With GGA-PBEsol, we obtain for the Mg-Ga-Al compound MgGaAl in Imma a bulk elastic modulus of 60 GPa. Calculations on BaAg2VS4 in I222 with PET-OMat-S (machine-learned potential) yield a bulk elastic modulus of 38 GPa.